Calculated properties

| crystal | system | functional | remark | harmonic wavenumber [cm-1] |
|---|---|---|---|---|
| amorphous SiO₂ with a surface OH density of 4.1 nm⁻² | band of the bend of OH bonded to Si (mixed with the motion of the slab's own bonds; the 2nd highest in wavenumber of 3 such; one mode per cell) at the reacting site after the step O-H* + O-MoCl4* → (O)2MoCl3* + HCl (earlier: MoCl5 binds at O-H and loses Cl as HCl), simulation cell of 1.5 nm² | r2SCAN+rVV10 | such values missed their lab check in r2SCAN+rVV10; one small patch, and a learned potential made the glass; the product may have lower forms | 867 |